Formula, Symmetry, System, Theory, Remark, Net spin moment of the cell [μB], Largest spin moment on one atom [μB]
ClLi, Immm, "Se incorporated on the Cl sublattice (Se_Cl), under +1.6% of biaxial strain in the (110) plane, 1 in 16", revPBE, -, 1, 0.609
TaCl2I2, Immm, "neutral Cu interstitial, 30-atom cell", rev-vdW-DF2, -, 0.902, 0.177
BrCl3Na4, Immm, "Mg incorporated on the Na sublattice (Mg_Na) (site 1 of 3), under -0.75% of biaxial strain in the (100) plane, 25% Mg", HSE06, doubtful, 0.110, 0.024
ScAlO3, R3c, "Zr substituting for Sc, 25% Zr", MS2, -, 1, 0.516